DFT results

We ran r2SCAN meta-GGA on orthorhombic La3Ni3Zn (Cmcm) and found that its 11 component of the elastic stiffness tensor in Voigt notation is 99.2 GPa, its 12 component of the elastic stiffness tensor in Voigt notation is 61.9 GPa, its 13 component of the elastic stiffness tensor in Voigt notation is 60.0 GPa, its 22 component of the elastic stiffness tensor in Voigt notation is 85.5 GPa, its 23 component of the elastic stiffness tensor in Voigt notation is 64.0 GPa and its 33 component of the elastic stiffness tensor in Voigt notation is 78.2 GPa.
We ran r2SCAN meta-GGA on cubic DyCu4Au (F-43m) and found that its 11 component of the elastic stiffness tensor in Voigt notation is 199 GPa, its 12 component of the elastic stiffness tensor in Voigt notation is 102 GPa and its 44 component of the elastic stiffness tensor in Voigt notation is 42.4 GPa.
We ran r2SCAN meta-GGA on orthorhombic BaCa2Ge4 (Immm) and found that its 11 component of the elastic stiffness tensor in Voigt notation is 99.6 GPa, its 12 component of the elastic stiffness tensor in Voigt notation is 26.8 GPa, its 13 component of the elastic stiffness tensor in Voigt notation is 24.5 GPa, its 22 component of the elastic stiffness tensor in Voigt notation is 94.5 GPa, its 23 component of the elastic stiffness tensor in Voigt notation is 29.3 GPa and its 33 component of the elastic stiffness tensor in Voigt notation is 66.6 GPa.
We ran r2SCAN+rVV10 on rhombohedral Ca2PtAl (R3m) and found that its 11 component of the elastic stiffness tensor in Voigt notation is 64.5 GPa, its 12 component of the elastic stiffness tensor in Voigt notation is 50.4 GPa, its 13 component of the elastic stiffness tensor in Voigt notation is 21.1 GPa, its 33 component of the elastic stiffness tensor in Voigt notation is 26.0 GPa, its 44 component of the elastic stiffness tensor in Voigt notation is 9.3 GPa and its 14 component of the elastic stiffness tensor in Voigt notation is 4.5 GPa.
When Sc8CoCu2 (C2/m) is calculated with r2SCAN meta-GGA, the 44 component of the elastic stiffness tensor in Voigt notation is 47.2 GPa, the 55 component of the elastic stiffness tensor in Voigt notation is 24.3 GPa, the 66 component of the elastic stiffness tensor in Voigt notation is 49.7 GPa, the 15 component of the elastic stiffness tensor in Voigt notation is -2.3 GPa, the 25 component of the elastic stiffness tensor in Voigt notation is -0.5 GPa and the 35 component of the elastic stiffness tensor in Voigt notation is -3.5 GPa.
We ran r2SCAN meta-GGA on Ni6Pt5 (P1) and found that its 11 component of the elastic stiffness tensor in Voigt notation is 347 GPa, its 12 component of the elastic stiffness tensor in Voigt notation is 157 GPa, its 13 component of the elastic stiffness tensor in Voigt notation is 153 GPa, its 22 component of the elastic stiffness tensor in Voigt notation is 326 GPa, its 23 component of the elastic stiffness tensor in Voigt notation is 159 GPa and its 33 component of the elastic stiffness tensor in Voigt notation is 330 GPa.
When MgMo2Si2 (P4/mbm) is calculated with r2SCAN meta-GGA, the 11 component of the elastic stiffness tensor in Voigt notation is 325 GPa, the 12 component of the elastic stiffness tensor in Voigt notation is 105 GPa, the 13 component of the elastic stiffness tensor in Voigt notation is 110 GPa, the 33 component of the elastic stiffness tensor in Voigt notation is 372 GPa, the 44 component of the elastic stiffness tensor in Voigt notation is 125 GPa and the 66 component of the elastic stiffness tensor in Voigt notation is 134 GPa.
We ran r2SCAN meta-GGA on CaB5O7F3 (Cmc21) and found that its 44 component of the elastic stiffness tensor in Voigt notation is 23.0 GPa, its 55 component of the elastic stiffness tensor in Voigt notation is 94.8 GPa and its 66 component of the elastic stiffness tensor in Voigt notation is 17.0 GPa.
When orthorhombic Ti2Rh (Cmcm) is calculated with r2SCAN meta-GGA, the 44 component of the elastic stiffness tensor in Voigt notation is 89.6 GPa, the 55 component of the elastic stiffness tensor in Voigt notation is 62.3 GPa and the 66 component of the elastic stiffness tensor in Voigt notation is 73.8 GPa.
When monoclinic Ag2AuAlF6 (C2/m) is calculated with r2SCAN meta-GGA, the 46 component of the elastic stiffness tensor in Voigt notation is -5.7 GPa.
We ran r2SCAN meta-GGA on Sr8MgPt2 (C2/m) (remark: elastically unstable) and found that its 11 component of the elastic stiffness tensor in Voigt notation is 39.3 GPa, its 12 component of the elastic stiffness tensor in Voigt notation is 12.0 GPa, its 13 component of the elastic stiffness tensor in Voigt notation is 18.5 GPa, its 22 component of the elastic stiffness tensor in Voigt notation is 41.2 GPa, its 23 component of the elastic stiffness tensor in Voigt notation is 13.4 GPa and its 33 component of the elastic stiffness tensor in Voigt notation is 33.5 GPa.
We ran r2SCAN meta-GGA on orthorhombic SrNH (Pnma) and found that its 11 component of the elastic stiffness tensor in Voigt notation is 118 GPa, its 12 component of the elastic stiffness tensor in Voigt notation is 37.0 GPa, its 13 component of the elastic stiffness tensor in Voigt notation is 24.3 GPa, its 22 component of the elastic stiffness tensor in Voigt notation is 122 GPa, its 23 component of the elastic stiffness tensor in Voigt notation is 48.4 GPa and its 33 component of the elastic stiffness tensor in Voigt notation is 65.9 GPa.
We ran r2SCAN+rVV10 on monoclinic Cu(NH3)2Br (C2/c) and found that its 11 component of the elastic stiffness tensor in Voigt notation is 27.4 GPa, its 12 component of the elastic stiffness tensor in Voigt notation is 14.5 GPa, its 13 component of the elastic stiffness tensor in Voigt notation is 11.0 GPa, its 22 component of the elastic stiffness tensor in Voigt notation is 24.4 GPa, its 23 component of the elastic stiffness tensor in Voigt notation is 11.5 GPa and its 33 component of the elastic stiffness tensor in Voigt notation is 30.2 GPa.
When triclinic Ba10Cu5O17 (P-1) is calculated with r2SCAN meta-GGA, the 45 component of the elastic stiffness tensor in Voigt notation is -2.6 GPa, the 46 component of the elastic stiffness tensor in Voigt notation is 1.6 GPa and the 56 component of the elastic stiffness tensor in Voigt notation is 1.7 GPa.
When triclinic C12H8O3 (P-1) is calculated with r2SCAN+rVV10, the 11 component of the elastic stiffness tensor in Voigt notation is 32.5 GPa, the 12 component of the elastic stiffness tensor in Voigt notation is 5.9 GPa, the 13 component of the elastic stiffness tensor in Voigt notation is 13.2 GPa, the 22 component of the elastic stiffness tensor in Voigt notation is 18.4 GPa, the 23 component of the elastic stiffness tensor in Voigt notation is 9.9 GPa and the 33 component of the elastic stiffness tensor in Voigt notation is 23.5 GPa.
We ran r2SCAN meta-GGA on V5Se4S4 (C2/m) and found that its 11 component of the elastic stiffness tensor in Voigt notation is 110 GPa, its 12 component of the elastic stiffness tensor in Voigt notation is 32.4 GPa, its 13 component of the elastic stiffness tensor in Voigt notation is 42.1 GPa, its 22 component of the elastic stiffness tensor in Voigt notation is 152 GPa, its 23 component of the elastic stiffness tensor in Voigt notation is 40.0 GPa and its 33 component of the elastic stiffness tensor in Voigt notation is 156 GPa.